Calculated properties

Compound, Space group, Functional, Nearest neighbours (Fe–Ir) [Å], Nearest neighbours (Ir–Ir) [Å], Nearest neighbours (Mn–Ir) [Å]
MnFeIr6, P4/mmm, r2SCAN, 2.69, 2.69, 2.70